First-principles data

With DFT-PBEsol, we obtain for the (100) β-tin surface in I4₁/amd, No. 141 (slab thickness = 11.7 Å) a surface energy σ of 0.52 J/m². As measured, Sn (I41/amd) has a mean surface energy of 0.685 J/m² (in Sn vapour, wire stretching). With DFT-PBE, we obtain for the (110) SiCO₄ surface in C222₁, No. 20 (slab thickness = 4.4 Å) (remark: doubtful: it includes the strain energy of another functional's geometry) a surface energy σ of 0.52 J/m². With DFT-r2SCAN, we obtain for the (001) ε-dititanium nitride surface in P4₂/mnm, No. 136 (slab thickness = 6.1 Å) a surface energy σ of 2.87 J/m². Calculations on the (112̄0) PbMgSeTe surface in R3m, No. 160 (slab thickness = 8.5 Å) with DFT-r2SCAN yield a surface energy σ of 0.29 J/m². Calculations on the (110) chalcopyrite silver gallium sulfide surface (slab thickness = 6.0 Å) with r2SCAN+D4 yield a surface energy σ of 0.60 J/m². Calculations on the (010) TiZrSi₄ surface in Amm2, No. 38 (slab thickness = 7.2 Å) with SevenNet-l3i5 (machine-learned potential) yield a surface energy σ of 1.95 J/m². Calculations on the (11-20) surface of rhombohedral Al4C3 in R-3m (8.3 Å film) with r2SCAN+D4 (remark: doubtful: it includes the strain energy of another functional's geometry) yield a surface energy σ of 2.21 J/m². With DFT-PBE, we obtain for the (010) Zr₂HfCN₂ surface in Imm2, No. 44 (slab thickness = 9.2 Å) a surface energy σ of 1.43 J/m². Calculations on the (100) ε-Sn₂Au surface (slab thickness = 7.1 Å) with DFT-PBE yield a surface energy σ of 0.52 J/m². With DFT-r2SCAN, we obtain for the (100) NbTiO₄ surface in Cmmm, No. 65 (slab thickness = 6.6 Å) a surface energy σ of 0.69 J/m². With DFT (LDA), we obtain for the (101̄0) surface of cobalt(II) selenide (CoSe) in P6₃/mmc, No. 194 (slab thickness = 12.3 Å) (remark: doubtful: it includes the strain energy of another functional's geometry) a surface energy σ of 0.78 J/m². With DFT-PBEsol, we obtain for the (010) surface of rammelsbergite (NiAs2) in Pnnm (11.5 Å film) a surface energy σ of 1.17 J/m². Calculations on the (010) Ni₂GeSi surface in Pmc2₁, No. 26 (slab thickness = 5.6 Å) with DFT-r2SCAN (remark: doubtful: it includes the strain energy of another functional's geometry) yield a surface energy σ of 2.12 J/m². Calculations on the (11-20) surface of InAlS3 in R3c (12.7 Å film) with DFT-PBE yield a surface energy σ of 0.41 J/m². Calculations on the (010) RbCsSiBrI₅ surface in Imm2, No. 44 (slab thickness = 4.0 Å) with PET-OMat-S+D3(BJ) (machine-learned potential) yield a surface energy σ of 0.17 J/m². With DFT-PBEsol, we obtain for the (110) Al₂RhLi surface in Fm3̄m, No. 225 (slab thickness = 10.6 Å) a surface energy σ of 1.51 J/m².